r2SCAN predicts that a F_i center in ditantalum carbide (Ta2C) [P-3m1] (most favorable position, F 4-fold coordinated by Ta) has a vibrational energy ħω of F in the fixed host (lowest of three modes) of 62 meV, a vibrational energy ħω of F in the fixed host (middle of three modes) of 62 meV and a vibrational energy ħω of F in the fixed host (highest of three modes) of 77 meV.